Computed values

According to DFT (r2SCAN), a MnP-type NiGe(010) slab (3.5 Å film) has a work function of 5.04 eV.
According to DFT (PBEsol), Y3Sc3FeSb2 (Amm2, #38) has a formation energy of -0.62 eV per atom.
At the HSE06@PBE level, a ZnSiS3(010) slab (Cc, #9) (22.2 Å film) shows an electron affinity of 3.93 eV.
At the revPBE+D3(BJ) level, a neutral Se vacancy in a sheet of ordered AlSe0.5S0.5 (36-atom cell) (remark: doubtful) shows an ionization energy of 5.50 eV.